Q: What does r2SCAN give for TaNaS6 (Cc, monoclinic)?
A: The r2SCAN-calculated gap in the absence of spin-orbit effects is 2.12 eV.

Q: What does r2SCAN give for Pt8Pd2Ge (C2/m, monoclinic)?
A: The imaginary dielectric function ε2 (interband only) at 0.5 eV is 171, the imaginary dielectric function ε2 (interband only) at 0.75 eV is 99, the imaginary dielectric function ε2 (interband only) at 1 eV is 76, the imaginary dielectric function ε2 (interband only) at 1.25 eV is 55, the imaginary dielectric function ε2 (interband only) at 1.5 eV is 39 and the imaginary dielectric function ε2 (interband only) at 2 eV is 26.

Task: estimate the r2SCAN+rVV10 result for SnGaSe3 (Cmc21, orthorhombic).
Answer: density of electronic states at εF 0.25 per eV per atom

Q: What does r2SCAN give for Pd3LaSb2 (C2/m, monoclinic)?
A: The heat of formation is -0.88 eV per atom.